amorphous In-Ga-Zn oxide (In:Ga:Zn = 2:1:2), O atom (bonded to 1 In and 3 Ga; 3.28 Å from the defect) at interstitial H (charge -1; as H on metal; nearest metals In at 1.8 Å, In at 2.0 Å, In at 3.0 Å, Ga at 3.0 Å and Zn at 3.2 Å) by HSE06 on r2SCAN geometries (remark: such values missed their lab check; a learned potential made the glass; usually not the lowest form at this charge) => C_Q(¹⁷O) -1.92 MHz
clean TiN(100), O atom (bonded to C; 6.2 Å above the adsorbate-free surface's top heavy atom) of intact adsorbed Mo(CO)6, at a coverage of 0.86/nm² by PBEsol ΔSCF on r2SCAN+rVV10 geometries (remark: not checked against measurements; a charge-transfer final state, so the main line may lie higher) => chemical shift ΔE$_{b}$ of the O 1s photoelectron line against C-bonded O in Mo hexacarbonyl vapour, on adding the substrate's work function before adsorption -3.68 eV
I adsorbed on clean RuAl(110), coverage 4.0 nm⁻², removal of one surface atom as Ru(g), 1.00 nm^2 surface supercell by rev-vdW-DF2//r2SCAN+rVV10 (remark: not checked against measurements; an upper bound; r2SCAN+rVV10's magnetism here may be an artefact) => lowest removal energy found among the sites, with any ligands supplied by the surface 7.84 eV
Si(100)-(2×1) with two Cl atoms per dimer, one at each end, C atom (in C3H6O2; bonded to 2 O and C, and to Si of the surface) of reacted EtCOOH (inserted into a surface Si-Si bond), at a coverage of 0.85/nm² by r2SCAN ΔSCF on r2SCAN+rVV10 geometries (remark: other products may be lower) => C 1s core-level binding energy (CLBE, from the surface's pre-adsorption vacuum level, aligned to one measured peak) 292.42 eV
reaction CHF$_{2}$I(g) → CHFI(g) + F(g) by CCSD(T)//ωB97X-D3(BJ) (remark: not checked against measurements) => BDE at 0 K 4.94 eV
3R-MoS2 [R3m], interstitial Cl by DFT-HSE06 (remark: a lower state may be missing; this method missed its lab check) => highest stable charge q 1 e, q$_{min}$ (lowest stable charge state) -1 e
SiH$_{4}$ on an amorphous Si$_{2}$N$_{2}$O substrate functionalized with NH$_{2}$ (1.7/nm²), OH (3.4/nm²) and NH (3.4/nm²), adsorbed without dissociation, 0.85/nm² by ωB97M-V//r2SCAN+rVV10 (remark: not checked against measurements; one small patch, and a learned potential made the glass; the surface is metastable, as it has a lower form) => ΔE$_{ads}$ (negative means binding) -0.34 eV
hexagonal wurtzite GaN with a cation-site Mg fraction of 2.08% and an anion-site O fraction of 2.08%, no applied stress, one quasirandom Ga$_{47}$MgN$_{47}$O supercell, lowest-energy route found for polarity inversion of 48 f.u., path unconstrained by DFT-r2SCAN (remark: not checked against measurements) => energy barrier to polarisation reversal, ΔE$_{b}$ 111.2 meV per formula unit
aluminium nitride, C-on-N substitution, spin magnetic moments of 1 and 0 μB in charge states +4 and +3, respectively by HISS (remark: it has rearranged away from the named sites; one charge is never the lowest (negative U); an unsure charge correction) => offset ΔQ of the potential energy curve minima for charge states +4 and +3 2.61 amu^½ Å, maximum displacement of any atom between the q = +4 and q = +3 geometries 0.39 Å
HfZrO4 [Cmmm], interstitial Ta by DFT-r2SCAN => tantalum Bader net charge at a total defect charge of -2 1.04 e, tantalum Bader net charge at a total defect charge of -3 1.10 e
one Ni atom on free-standing pristine monolayer 1H-WSe2 by rev-vdW-DF2 on r2SCAN+rVV10 geometries (remark: not checked against measurements) => out-of-plane migration barrier through the layer from the landing site 1.48 eV
surface reaction TiCl4* + AlCl3* → AlCl4* + TiCl3* on the Al-terminated γ-TiAl(110) surface by r2SCAN+rVV10//rev-vdW-DF2 (remark: this method puts whole depositions too far uphill; the energy of spin polarization is rev-vdW-DF2's; the slab's lower magnetic state isn't used) => reaction energy at infinite separation of the adsorbed species 0.81 eV